First-principles data

| compound | space group | method | intrinsic resistivity at 300 K [μΩ-cm] | expt. |
|---|---|---|---|---|
| NiCu₃ intermetallic | C2/m | r2SCAN | 3 | Cu0.75Ni0.25 (alloy, Fm-3m): resistivity = 30.6 μΩ cm (polycrystal, 293 K, annealed, nominal composition) |
| PdPt₂Zn₃ intermetallic | P4/mmm | PBEsol+SOC | 4 | - |
| L10 PtZn | - | r2SCAN | 3 | - |
| SrPtGe (strontium platinum germanide) | P2₁3 | r2SCAN | 29 | - |
| SmIr2Ge2 | P4/nmm | r2SCAN | 49 | - |
| HoNiGe₃ (holmium nickel germanide) | Cmmm | r2SCAN | 29 | - |
| B19 WIr | Pmma | PBEsol+SOC | 13 | - |
| Y3ZrRh4 | P4/mmm | r2SCAN | 15 | - |
| LaCuSb2 | P4/nmm | r2SCAN | 32 | - |
| gamma′-Cu₃Al | - | r2SCAN | 4 | - |
| YSn₂ intermetallic | Cmcm | r2SCAN | 21 | - |
| YNi2Si2 | I4/mmm | r2SCAN | 17 | - |